Mo2CrRuN4 [P3m1], P3m1-type order, 9% pairs of dissimilar atoms / optB86b-vdW (remark: doubtful: it includes the strain energy of another functional's geometry) / configurational energy relative to the ordered P-3m1 structure containing 18% unlike pairs 68.89 meV/atom